BaSrTiNbO6 [F-43m] was studied in PBE (remark: doubtful: it includes the strain energy of another functional's geometry), where its ΔE_mix vs. I4/m Sr2TiNbO6 and I4/m Ba2TiNbO6 equals 6.078 meV/atom.